Compound, Space group, Theory, Calculated band gap [eV]
orthorhombic AuPd3, Cmmm, OFR2, 0.00